WC gives Li3Ti3Ir3Sn2Si (space group Imm2) (remark: doubtful: it includes the strain energy of another functional's geometry) an energy of mixing from LiTiIrSn and LiTiIrSi in the F-43m structure of 5.775 meV/atom.